V_O defect in the interface region of a-La$_2$O$_3$ on a-SiO$_2$, 2.4 Å into the amorphous La2O3 from interface 1, total charge 0, reaction: the O vacancy + H2 → 2 H on its cations
functional: HSE06 hybrid DFT
remark: one path at one site in one model; the start was held apart, and is no minimum; a doubtful saddle; no saddle lies above both ends; a lower spin state wasn't relaxed; not checked against measurements
forward barrier: 0.00 eV

one rhenium atom on an unsupported 1H-WSe$_2$ monolayer with two neighbouring columns of selenium removed
functional: HSE06+rVV10 on r²SCAN+rVV10 geometries
remark: not checked against measurements; leaving the opening costs more; at its deepest site the atom has taken the place of one W, which it pushed off
barrier to pass through the sheet from its deepest site: 0.69 eV

second reaction intermediate (IM2) in the aqueous-phase Si–N scission of the SiCN model cluster SiF$_3$-NHSi(CH$_3$)$_3$ by HF, 3 further explicit waters, etchant at 1 mol/L, associative path; at this point: adduct
functional: B3LYP-D4/C-PCM
Si-N distance (bond to the leaving group): 1.817 Å

a-In-Ga-O (cation ratio In:Ga = 1:1), In atom (neighbours O at 2.07, 2.13, 2.21, 2.23, 2.27 and 2.30 Å; nearest metal Ga at 3.02 Å; 4.58 Å from the defect) at an O vacancy with one H 3.1 Å away (charge 0; as H on metal; the missing O was bonded to 1 In and 2 Ga; the metals nearest to the vacant site are Ga at 1.9 Å, Ga at 2.2 Å, In at 2.2 Å, Ga at 2.6 Å and Ga at 3.5 Å)
functional: r2SCAN meta-GGA
remark: a learned potential made the glass; it may ionize in a larger cell; this form is never the stable one in HSE06
net s spin on the atom (in its PAW sphere): 0.004 electrons
net p spin on the atom (in its PAW sphere): 0.001 electrons
net d spin on the atom (in its PAW sphere): 0.000 electrons

4H-carborundum (P6$_3$mc, No. 186), pair made of Al replacing Si and a Si-on-C antisite defect, on the quasi-cubic site of C and the quasi-cubic site of Si, net spin 0 μB at charge +1 and 1 μB at charge 0
functional: DD-r²SCAN + one-dimensional multiphonon theory with HSE06 coupling
remark: such values missed their lab check badly, and real capture can be far faster
direct multiphonon capture cross-section at 300 K (hole capture at charge 0): 1.2e-17 cm²

unsupported (001) nanosheet comprising 6 cationic layers of orthorhombic Pca21-ZrO$_2$, polar axis ∥ c, 1×2 cell (53 Å²), per cell: 2 OH⁻ added on the (+) face, as many H⁺ on the (−) face, 2 mid-film Zr replaced by Sm, 1 O vacancy
functional: r²SCAN+rVV10
remark: not checked against measurements; the doped film is only metastable
mean effective coordination number of Sm: 5.9
mean bond length of Sm: 2.308 Å
mean Bader charge of Sm: 2.12 e
shortest distance from Sm to Sm: 3.50 Å
shortest distance from Sm to O vacancy: 1.89 Å
mean change in the bond vectors far from the dopants: 0.15 Å

sphalerite-type ZnS(110) with a 2:1 mix of molecular and dissociated (SH + H) H$_2$S, totaling one molecule per surface Zn, band of the S-H stretch of hydrogen-bonded SH2 bonded to Zn (the higher in wavenumber of 2 such; one mode per cell) at the reacting site before the step S-H* + HfCl4 → S-HfCl3* + HCl, 1.2 nm² surface cell
functional: r²SCAN+rVV10
harmonic wavenumber: 2259 cm-1
harmonic wavenumber with D in place of H: 1624 cm-1

bixbyite In2O3 (Ia-3), Ti on In's site next to interstitial O, charge +2, spin 1/2, on the In site with 6 O at a mean 2.19 Å, about C1 symmetry, nucleus: In with 6 O at 2.13 to 2.24 Å, 4.94 Å from the atom with the most spin
functional: r²SCAN on HSE06 geometries
net spin on the atom (in its Voronoi cell): 0.000 electrons